Calculated properties

Sc2ZrAs2S2 [Pmmm], N substituting for S (next to 2 Sc and 2 Zr), 1 in 8 | MACE-MPA-0 (machine-learned potential) | substitution energy: 1.60 eV
K2PdCl4 [#123], Sr-for-K substitution, 1 out of 8 | LDA (remark: doubtful: it includes the strain energy of another functional's geometry) | substitution energy: -1.87 eV
ordered Sn0.25Si1.25Ge0.5C [#146], Sb-for-Ge substitution (next to 3 Si and 1 Sn), 1 out of 4 | r2SCAN | substitution energy: 1.90 eV
PtSTe [P-3m1], Cl substituting for Te, 1 in 8 | r2SCAN+D3(BJ)-ATM | substitution energy: -0.37 eV